Simulation summary

According to hybrid DFT (HSE06), Al4NAs3 [Amm2] has a density of states within about 0.2 eV of the Fermi energy of 0.032 states/eV per atom. At the PBEsol+D3(BJ) level, Ba2CdGa2O6 [C2/m] (remark: doubtful) shows an orientationally averaged effective hole mass (harmonic average) of 1.269 mₑ.